{"compound": "Gd2Co5B2", "space_group": "R-3m", "method": "r²SCAN", "crystal density [g/cc]": 9.31, "E_compound − E_competing phases [meV per atom]": 49, "cohesive energy [eV/atom]": 5.15, "DOS at the Fermi level [per eV per atom]": 0.62}
{"compound": "monoclinic NbV3O8", "space_group": "Cm", "method": "r²SCAN+U", "largest local moment [Bohr magnetons]": 1.40, "μ_0M [T]": 0.32}
{"compound": "Pb3V2O8", "space_group": "R-3m", "method": "r²SCAN+U", "ΔE_f [eV/atom]": -2.0, "expt.": "Pb3V2O8 (P21/c): formation enthalpy = -567.7 kcal/mol (powder, 298.15 K, from the elements, solution calorimetry)"}
{"compound": "tetragonal SrCuSeF", "space_group": "P4/nmm", "method": "AFQMC on cohesion (against r²SCAN)", "AFQMC correction to the cohesive energy [eV/atom]": -0.11}
{"compound": "Cs3Ni2O5", "space_group": "Cm", "method": "r²SCAN+U", "average volume per atom [Å^3/atom]": 24}
{"compound": "monoclinic Rb3Mn2As2F13", "space_group": "C2/m", "method": "r²SCAN+U", "computed smallest valence-to-conduction band separation at the same k-point [eV]": 3.57}
{"compound": "orthorhombic ZnFeInO4", "space_group": "Imma", "method": "r²SCAN+U+rVV10", "average volume per atom [Å^3/atom]": 12}
{"compound": "orthorhombic iron oxychloride (FeOCl)", "space_group": "Pmmn", "system": "double counting: following, kelvin: 600", "method": "PBEsol+DMFT at 600 K", "relative spectral weight of the magnetic ions at the poorer edge of that gap [%]": 43}
{"compound": "EuPdBi", "space_group": "Pnma", "method": "r²SCAN", "magnetic moment per atom [μ_B/atom]": 0.0}
{"compound": "cubic NaCaF3", "space_group": "Im-3", "method": "r²SCAN", "crystal density [g/cc]": 2.67, "E_compound − E_competing phases [meV per atom]": 103, "cohesive energy [eV/atom]": 4.78}
{"compound": "LaAg3F12", "space_group": "R3", "method": "r²SCAN", "average volume per atom [Å^3/atom]": 16}
{"compound": "rhombohedral Ga2HfTe4", "space_group": "R-3m", "method": "r²SCAN", "crystal density [g/cc]": 6.13, "E_compound − E_competing phases [meV per atom]": 7}